Task: estimate the r2SCAN meta-GGA result for a Ga atom (bonded to 4 O; to 5 O without the defect; 2.17 Å from the defect) at an O vacancy (charge 0; the missing O was bonded to 3 Ga; nearest metals Ga at 1.5 Å, Ga at 1.6 Å, Ga at 2.2 Å, Ga at 3.5 Å and Ga at 3.9 Å) in non-crystalline In-Ga oxide of metal composition In:Ga = 1:5 (remark: not checked against measurements; a learned potential made the glass; with the core hole its sign may differ).
Answer: initial-state Ga 1s binding-energy shift (relative to its element's mean in the defect-free film) 0.24 eV and initial-state Ga 1s binding-energy shift (relative to the same atom without the defect) 0.44 eV